Computed values

crystal, symmetry, case, method, remark, work function [eV]
USb, Fm-3m, "(001) surface, 15.2 Å film", r2SCAN meta-GGA, -, 3.72
Pd₂Cu₂Sn, C2/m, "(001) slab, slab thickness = 13.6 Å", optB88-vdW, -, 4.69
Sc₃Ir₂In₃, P6̄2m, "(101̄0) slab, slab thickness = 19.2 Å", DFT-LDA, -, 3.39
Nb₃W, R3̄m, "(0001) slab, slab thickness = 5.6 Å", DFT-LDA, -, 3.89
Pt₂Pd₂Sn, C2/m, "(001) slab, slab thickness = 13.3 Å", DFT (PBEsol), -, 5.19
Pt4Ni4Ga, I4/mmm, "(110) surface, 11.1 Å film", HSE06 hybrid DFT, doubtful, 5.18
Ag₅Cu, P3̄m1, "(101̄0) slab, slab thickness = 12.3 Å", DFT-LDA, -, 4.76
Ca₄AuSnN₂, Amm2, "(010) slab, slab thickness = 7.0 Å", HSE06 hybrid DFT, -, 2.89
Fe₅Ni, -, "(010)-oriented film, around 15 Å thick, {110} surface in the parent cubic setting", DFT (PBEsol), not the ground state; doubtful, 4.14
Ba₈Sr₆Ir, R3̄, "(0001) slab, slab thickness = 14.1 Å", r2SCAN meta-GGA, -, 2.44
MgZrSn, -, "(001)-oriented film, around 8 Å in thickness, indices relative to the ordered structure's axes", HISS, -, 4.36
Fe₆Co₂N, I4/mmm, "(101) slab, slab thickness = 4.1 Å", HSE06 hybrid DFT, -, 4.51
ZrNi2In5, I4/mmm, "(100) surface, 10.8 Å film", HSE06 hybrid DFT, -, 4.24
MnFe₄Ni₅, P4/m, "(101) slab, slab thickness = 8.9 Å", HSE06 hybrid DFT, -, 3.84
PtNi₃, I4/mmm, "(100) slab, slab thickness = 3.6 Å", r2SCAN meta-GGA, -, 5.19
α-RhBi₂, -, "(010) slab, slab thickness = 13.6 Å", r2SCAN meta-GGA, -, 4.29
LaScAl₂, P4/mmm, "(110) slab, slab thickness = 12.5 Å", HSE06 hybrid DFT, -, 3.30
Ca₄Ag₂Ga, R3̄m, "(101̄1) slab, slab thickness = 13.1 Å", optPBE-vdW, -, 2.93
TaPt, P4/mmm, "(101) slab, slab thickness = 9.2 Å", HSE12s, -, 4.90
Ru₂Co₃Ni₂, R3m, "(112̄0) slab, slab thickness = 6.4 Å", BEEF-vdW, -, 4.69
Mg₅Pd₄Sn, P4/mmm, "(110) slab, slab thickness = 8.8 Å", r2SCAN+D3(BJ)-ATM, -, 4.01
LaPdSn2, Cmcm, "(001) surface, 9.3 Å film", r2SCAN meta-GGA, -, 4.04
ordered Ba₀.₅Sr₁.₅Zn, C2/m, "(110) slab, slab thickness = 4.3 Å", r2SCAN meta-GGA, -, 2.34
CrIr₅, P4/mmm, "(110) slab, slab thickness = 7.6 Å", r2SCAN meta-GGA, -, 5.32